{"compound": "O_i point defect near the interface of a-Al₂O₃ on a-In₃GaZn₂O₈", "system": "7.3 Å into amorphous In₃GaZn₂O₈ from interface 2, bonded to 1 In + 1 O + 1 Zn at charge +2 and to 2 In + 2 Zn at charge -2", "method": "HISS", "remark": "one site in one model; shallow levels aren't counted", "stable charge state at the VBM of amorphous In₃GaZn₂O₈ [e]": 2, "defect charge state with the Fermi level at the conduction band edge of amorphous In₃GaZn₂O₈ [e]": -2}